DFT results

crystal; case; method; remark; result
gas-phase dissociation Hf(iPr)Cl3⁺ → Hf(iPr)Cl2 + Cl⁺; -; ωB97M-V//ωB97X-D3(BJ); not checked against measurements; energy of dissociation at 0 K 9.90 eV
amorphous Ga₂O₃ (a-Ga₂O₃); "O vacancy holding one H (charge 0; as H on metal; the missing O was bonded to 3 Ga; nearest metals Ga at 1.9 Å, Ga at 2.0 Å, Ga at 2.4 Å, Ga at 3.4 Å and Ga at 3.6 Å)"; DFT-r2SCAN; "not checked against measurements; a learned potential made the glass; it may ionize in a larger cell; this form is never the stable one in HSE06"; "rms EPR linewidth ΔB_rms (whole pattern, In, Ga and H hyperfine structure) 175.8 mT; standard deviation of the full EPR spectrum due to In, Ga and H hyperfine splittings excluding the largest-contributing nucleus 49.6 mT; normalized participation ratio of the spin density (~180-atom cell) 0.030"
reaction Ru(CH2CHCHCH)(PhEt)* → Ru(PhEt)* + CH2CHCHCH* on Ru(0001); PhEt: ethylbenzene; rev-vdW-DF2; this method puts whole depositions too far uphill; ΔE of reaction with adsorbates at infinite separation -0.27 eV
gas-phase dissociative electron attachment e⁻ + ScCl2(OMe) → ScCl2⁻ + OCH3; -; PBE0-D3(BJ)//ωB97X-D3(BJ); not checked against measurements; thermochemical threshold at 0 K 3.48 eV